At the r2SCAN+rVV10 level, Im-3m Ta(100) on P-1 HfZrO4(001) [baddeleyite (001)] (remark: this method failed a lab check: work of separation) shows a work of interfacial separation of 2.47 J/m². At the r2SCAN+rVV10 level, the Fd3̄m Si(110)/P2/c GdTaO₄(010) interface, fit 2 shows a work of interfacial separation of 0.903 J/m², a smallest cross-interface atomic separation of 1.75 Å and a dipole potential step across the interface of 0.931 eV. At the r2SCAN+rVV10 level, the Fm3̄m NdSe(100)/I4̄2d CdSiAs₂(110) interface, fit 2 (remark: this method failed a lab check: work of separation) shows a work of interfacial separation of 1.29 J/m². At the r2SCAN+rVV10 level, the I4₁/amd BaCu₂O₂(112)/Imma SiB₃(010) interface shows a work of interfacial separation of 2.97 J/m², a smallest cross-interface atomic separation of 1.53 Å and a dipole potential step across the interface of -1.63 eV. According to r2SCAN+rVV10, the P4₂/nmc HfO₂(001)/R3̄m CdCN₂(011̄2) interface, fit 2 has a work of interfacial separation of 0.988 J/m², a smallest cross-interface atomic separation of 2.20 Å and a dipole potential step across the interface of 1.13 eV. At the r2SCAN+rVV10 level, the Fm3̄m Al(111)/C2/c Nb₂O₅(100) interface (remark: this method failed a lab check: work of separation) shows a work of interfacial separation of 1.38 J/m². According to r2SCAN+rVV10, the Pm3̄n Nb₃Sn(111)/Fm3̄m Cu(111) interface has a work of interfacial separation of 3.18 J/m², a smallest cross-interface atomic separation of 2.47 Å and a Φ(Nb₃Sn) − Φ(Cu) of -1.15 eV. According to r2SCAN+rVV10, the P4/mbm Mo₃B₂(100)/P2₁/c Co₂Al₉(001) interface has a work of interfacial separation of 4.88 J/m², a smallest cross-interface atomic separation of 2.10 Å and a Φ(Mo₃B₂) − Φ(Co₂Al₉) of -0.518 eV. According to r2SCAN meta-GGA, Ti6ZnIn [Pm-3] has a formation energy of -0.14 eV per atom. At the HSE06+SOC level, InAs0.5625P0.4375/In0.9375Ga0.0625P on InP(001) shows a conduction band offset Ec(In₀.₉₃₇₅Ga₀.₀₆₂₅P) − Ec(InAs₀.₅₆₂₅P₀.₄₃₇₅) of 0.258 eV, a valence band offset Ev(InAs₀.₅₆₂₅P₀.₄₃₇₅) − Ev(In₀.₉₃₇₅Ga₀.₀₆₂₅P) of 0.340 eV, a calculated Eg(InAs₀.₅₆₂₅P₀.₄₃₇₅) of 0.767 eV and a calculated Eg(In₀.₉₃₇₅Ga₀.₀₆₂₅P) of 1.36 eV. According to r2SCAN+rVV10, the MgF₂(100) (rutile type)–Pb(001) interface (remark: this method failed a lab check: a work of adhesion's change between two substrates) has a work of separation (WoS) of 0.220 J/m², an interfacial work of adhesion (bounded above by 2γ of the metal) of 0.224 J/m² and an angle of contact of 121 deg. According to r2SCAN+rVV10, the Ti-terminated Ti₂SnC(0001) (211 MAX type)–Nb(110) interface has a work of separation (WoS) of 4.39 J/m², an interfacial work of adhesion (bounded above by 2γ of the metal) of 4.39 J/m², an angle of contact of 39.6 deg and an interface distance d_int of 2.46 Å.